First-principles data

formula; symmetry; method; result
FeIr₆Ga₅; Immm; DFT (r2SCAN); "ρλ product along the least favorable axis 28.8 ×10⁻¹⁶ Ω m²; transport spin polarization 76 %"
K₂Po₅; C2/m; r²SCAN+rVV10; ρλ product along the least favorable axis 456 ×10⁻¹⁶ Ω m²
Ti4NbIn3; I4/mmm; DFT (r2SCAN); ρλ product along the least favorable axis 51.8 ×10⁻¹⁶ Ω m²
Dy₂Co₃Ge₅; C2/c; DFT (r2SCAN); "ρλ product along the least favorable axis 27.3 ×10⁻¹⁶ Ω m²; transport spin polarization 33 %"